Simulation summary

According to DFT (r2SCAN), Be at the Hf position in monoclinic hafnium oxide [P21/c] (charge -2, Be relaxed off the site, like an interstitial beside a vacancy) has a distance r(Be–O) to the 4th nearest O (counting atoms neighbouring Be or its site before relaxation) of 2.92 Å, a stretching constant k(Be–O) for the 4th nearest O among atoms neighboring Be or its starting site of -1.1 eV/Å², a distance r(Be–O) to the 5th nearest O (counting atoms neighbouring Be or its site before relaxation) of 3.04 Å, a stretching constant k(Be–O) for the 5th nearest O among atoms neighboring Be or its starting site of -1.2 eV/Å², an interatomic distance between Be and the 6th through 7th closest of the oxygen atoms adjacent to it or to its unrelaxed position of 3.06 Å and a Be–O stretching force constant for the 6th to 7th nearest O among the neighbors of Be and of its initial site of -0.9 eV/Å².
At the DFT (PBEsol) level, Be at the Mg position in magnesium oxide (neutral, Be relaxed off the site) shows a length of each of the 3 shortest Be–O contacts, counting neighbors of Be and of its unrelaxed position of 1.69 Å, a Be–O stretching force constant for the 3 nearest O atoms among the neighbors of Be and of its initial site of 3.1 eV/Å², an interatomic distance between Be and the 4th through 6th closest of the oxygen atoms adjacent to it or to its unrelaxed position of 2.50 Å and a Be–O stretching force constant for the 4th to 6th nearest O among the neighbors of Be and of its initial site of -2.7 eV/Å².
According to DFT (PBEsol), Be at the Ga position in monoclinic gallium oxide (tetrahedral Ga site, charge -1) has an interatomic separation r(Be-O) for the 2 O atoms closest to Be of 1.66 Å, a Be–O stretching force constant for the 2 nearest O neighbors of 4.4 eV/Å², a Be–O distance (3rd nearest O atom) of 1.68 Å, a Be–O bond-stretching force constant k (3rd closest O atom) of 3.4 eV/Å², a Be–O distance (4th nearest O atom) of 1.81 Å and a Be–O stretching force constant for the 4th nearest O atom of -0.7 eV/Å².
At the DFT (PBEsol) level, Be at the In position in c-indium oxide (C2-symmetric In site, charge -1, Be relaxed off the site) shows a shortest Be–O distance among the neighbors of Be and of its initial site of 1.61 Å, a Be–O stretching force constant for the nearest O among the neighbors of Be and of its initial site of 7.2 eV/Å², a Be–O distance for the 2nd nearest O atom among the neighbors of Be and of its initial site of 1.63 Å, a Be–O stretching force constant for the 2nd nearest O atom among the neighbors of Be and of its initial site of 6.0 eV/Å², a Be–O distance for the 3rd nearest O atom among the neighbors of Be and of its initial site of 1.66 Å and a longitudinal spring constant between beryllium and its 3rd nearest oxygen atom among the neighbors of its relaxed and initial positions of 4.2 eV/Å².